DFT results

Fe2Co4Ni, (100) film, about 10 Å thick (on the ordered crystal's own axes), with Pt for the outermost Co by r²SCAN => E_vac − E_F 5.08 eV
CaHg (Cmmm), neutral Hg vacancy, under +1% of biaxial strain in the (110) plane, 32-atom cell by r²SCAN (remark: doubtful) => D(E) averaged from about 0.4 eV below to about 0.4 eV above E_F 0.570 states/eV per atom
Te2Se (C2, No. 5) by rVV10 => highest Γ-point phonon frequency of the simulation cell 163.2 cm⁻¹, alloy formation energy referenced to the P3121 phases of tellurium and selenium -19.84 meV atom⁻¹
SnO (tin(II) oxide) (Pmn21, No. 31), 2D sheet, number of layers: 1 by PBE+D3(BJ) => ⟨d_NN⟩ 2.154 angstrom, distance between the outermost atomic planes 2.685 angstrom, cell parameter a 3.392 angstrom